With ωB97X-D3(BJ), we obtain for the reactant complex of the gas-phase abstraction Ru(Me-amd)2(CO)2 + CH3 → Ru(CH3NC(CH3)NCH2)(Me-amd)(CO)2 + CH4 (doublet; Me-amd: N,N'-dimethylacetamidinate) a r(C–H) of the scissile bond of 1.11 Å, a Mayer bond order of the C–H bond broken in the reaction of 0.94, a C–H distance (bond formed in the reaction) of 3.21 Å and a Mayer bond order for the carbon–hydrogen bond established in the course of the reaction of 0.00.
With ωB97X-D3(BJ), we obtain for the TS for gas-phase activation of CH4 by Mo(CH2CHCHCH2)2 via oxidative addition to form MoH(CH2CHCHCH2)2(CH3) (elementary reaction 2 of 2 in the spin-singlet route) a r(C–H) of the scissile bond of 1.40 Å, a Mayer bond order of the C–H bond broken in the reaction of 0.38, a Mo–C distance (bond formed in the reaction) of 2.32 Å, a Mayer bond order for the molybdenum–carbon bond established in the course of the reaction of 0.66, a Mo–H distance (bond formed in the reaction) of 1.69 Å and a Mayer bond order for the molybdenum–hydrogen bond established in the course of the reaction of 0.56.
Calculations on the gas-phase oxidative addition Ir(C2H4)Cp + CH4 → IrH(C2H4)(CH3)Cp with ωB97X-D3(BJ) yield a r_C–H (broken bond, product geometry) of 2.29 Å, a Mayer bond order (MBO) of the cleaved C–H bond in the product of 0.04, a distance between the newly bonded Ir and C atoms in the product of 2.09 Å, a MBO(Ir–C) for the new bond in the product of 0.92, a distance between the newly bonded Ir and H atoms in the product of 1.57 Å and a MBO(Ir–H) for the new bond in the product of 0.85.
With ωB97X-D3(BJ), we obtain for the transition state of the gas-phase abstraction Rh(EtCp)(CO)2 + OH → Rh(cyclo[C(CHCH3)CHCHCHCH])(CO)2 + H2O (on the S = 1/2 spin surface) a r_C–H (breaking bond) of 1.34 Å, an order of the breaking carbon-hydrogen bond from Mayer analysis of 0.54, a bond-forming O···H distance of 1.27 Å and a forming-bond O-H Mayer BO of 0.44.